AlOsNCl6 (space group No. 7) was studied in evGW0 from r²SCAN, where its least direct gap by evGW0 equals 5.14 eV.

Sc3AlO6 (space group No. 148) was studied in evGW0 from r²SCAN, where its least direct gap by evGW0 equals 7.78 eV.